First-principles data

Within HSE06, Pb3BeTe3S [No. 160] is found to have an average electron effective mass of 0.97 m_0.

BiPd5 [No. 67] was studied in mBEEF (remark: doubtful: it includes the strain energy of another functional's geometry), where its formation energy equals -0.21 eV/atom.